Simulation summary

DFT-r2SCAN gives lead fluoride in Fm-3m, no. 225 a modulus of rigidity of 25 GPa and a Young's modulus E of 67 GPa. Measurements on it find a shear modulus of 22.7 GPa (β) and a Young's modulus of 60.6 GPa (β).
DFT-r2SCAN gives Ba6ZrS8 in Fm-3m a modulus of rigidity of 25 GPa and a Young's modulus E of 63 GPa.
DFT-r2SCAN gives DyNiGa in Pnma, no. 62 a modulus of rigidity of 26.6 GPa and a Young's modulus E of 73 GPa.
DFT-r2SCAN gives MnGaAl3 in R-3m, no. 166 a modulus of rigidity of 61 GPa and a Young's modulus E of 147 GPa.